DFT results

* Ni2SrGeSi in I4mm: DFT (PBEsol) crystal density 6.08 g cm⁻³, electronic density of states at the Fermi level N(EF) 0.62 per eV per atom
* IrRhS3 in R-3: DFT (r2SCAN) crystal density 7.93 g cm⁻³, E_compound − E_competing phases -6 meV per atom, energy of cohesion 4.86 eV per atom
* thallium antimony disulfide (TlSbS2) in C2/c: r2SCAN+rVV10 crystal density 5.97 g cm⁻³, energy of cohesion 3.22 eV per atom [experimental value: TlSbS2 (weissbergite, P-1): density 6.1 g/cm³ (X-ray)]
* LaSrNaI6 in P-31c: DFT (r2SCAN) crystal density 4.15 g cm⁻³, E_compound − E_competing phases 31 meV per atom, energy of cohesion 3.33 eV per atom